DFT results

r2SCAN+SOC gives a neutral Pd-on-Sc antisite in ScPtPd2 (space group P4/mmm) (32-atom cell, from the pure elements) (remark: doubtful: it includes the strain energy of another functional's geometry) a formation energy of 3.9 eV. optB86b-vdW gives the Zn_Cu defect in GaHg2CuTe4 (space group I-4, tetragonal) (1/5 substitution) (remark: doubtful: it includes the strain energy of another functional's geometry) a substitution energy of -0.3 eV. HSE gives a NbK3Se2Te2(110) slab (space group Fmm2, orthorhombic) (12.1 Å thin film) a mean distance to the nearest neighbour of 2.794 Å, a distance between the film's outermost nuclei of 11.04 Å and a shortest distance between two atoms of 2.353 Å. SevenNet-l3i5 (machine-learned potential) gives the (101) surface of SnGe4 (space group I41/a) (9.9 Å film, hydrogen-capped) a surface energy relative to the bulk and H2 molecules of 0.593 J/m². HSE gives Ru2Fe6Ir (space group Immm, orthorhombic) a magnetic moment of 2.3 μB per atom. SOGGA11 predicts that the Ga_Sb defect (4-fold site) in InIr4Sr2Sb3 (space group C222, orthorhombic) (1/9 substitution) (remark: doubtful: it includes the strain energy of another functional's geometry) has a substitution energy of 0.4 eV. AM05 gives the (110) surface of Tl2HgBr4 (space group C2/m) (8.4 Å film) a calculated band gap of 3.0 eV. r²SCAN gives the I_Te defect in RuSc6Te2 (space group P31m, trigonal) (1/6 substitution) a lattice constant a of 7.754 Å, a lattice constant c of 3.826 Å, a mean distance from the doped site to its 9 nearest neighbours of 3.084 Å and a change in volume per atom of 0.184 %. MACE-MPA-0 (machine-learned potential) predicts that Al3GaSe3S2 (space group Cm) has a shear modulus (Hill average) of 27.36 GPa, a Young's modulus (Hill average) of 68.43 GPa, a highest zone-centre vibration of the computed cell of 352.5 cm⁻¹, a Poisson's ratio (Hill average) of 0.250, a longitudinal speed of sound in a polycrystal of 4.558 km/s and a transverse speed of sound in a polycrystal of 2.630 km/s. TASK gives MoTlOI4 (space group C2) (remark: not the ground state) a magnetic moment of 0.1 μB per atom. r²SCAN gives Ca substituting for Ba in BaCoSi2 (space group Pmmn) (1 in 8) a lattice constant a of 3.877 Å, a lattice constant b of 6.427 Å, a lattice constant c of 6.397 Å, a mean distance from the doped site to its 20 nearest neighbours of 3.623 Å and a change in volume per atom of -1.443 %. r²SCAN predicts that AgBS2 (space group C2/c, monoclinic) has a hole mass (harmonic mean over directions) of 0.765 m_e. r²SCAN predicts that a CuPtCo(100) slab (space group I4mm, tetragonal) (10.6 Å thin film) has a calculated band gap of 0.0 eV. HSE gives the (100) face of NiSb2O6 (nickel antimonate) (space group P42/mnm, tetragonal) (7.0 Å thin film) a largest spin moment on one atom of 1.752 μB. MACE-MPA-0 (machine-learned potential) predicts that the Bi_Os defect in OsCl4 (osmium tetrachloride) (space group Cmmm, orthorhombic) (1/6 substitution) (remark: doubtful: it includes the strain energy of another functional's geometry) has a substitution energy of -1.9 eV. GGA-PBEsol predicts that MnTl2GeCl6 (space group R-3, rhombohedral) (remark: not the ground state) has a formation energy of -1.0 eV per atom. r2SCAN+SOC gives Cu2MgSiS2Se2 (space group Fmm2, orthorhombic) a hole mass (harmonic mean over directions) of 0.607 m_e. r²SCAN predicts that an AlCu5Ni2Pt2(100) slab (space group C2, monoclinic) (4.2 Å thin film) has a mean distance to the nearest neighbour of 2.490 Å, a distance between the film's outermost nuclei of 2.317 Å and a shortest distance between two atoms of 2.393 Å. HSE predicts that a neutral Si-on-Zn antisite (4-fold site) in Ba3Zn4Si4 (space group Immm) (33-atom cell, from the pure elements) (remark: doubtful: it includes the strain energy of another functional's geometry) has a formation energy of 0.6 eV. r²SCAN gives the Pd_Sn defect in TiSn2O4 (space group P42/mbc, tetragonal) (1/8 substitution) a lattice constant c of 5.963 Å, a mean distance from the doped site to its 3 nearest neighbours of 2.414 Å and a change in volume per atom of -3.195 %. HSE predicts that SrScCuTe3 (space group Cmcm) has a formation energy of -1.3 eV per atom. PET-OMat-S (machine-learned potential) gives the neutral V_S defect in Zn4S2SeTe (space group Pmm2, orthorhombic) (32-atom supercell, referenced to the pure elements) a formation energy of 3.4 eV. GGA-PBEsol gives Mo5Nb6Ge (space group Immm, orthorhombic) a volume of 16 Å³ per atom. TM gives the neutral C_i defect in CrMnYSi2 (space group I-4m2, tetragonal) (25-atom supercell, referenced to the pure elements) (remark: doubtful: it includes the strain energy of another functional's geometry) a formation energy of 0.4 eV.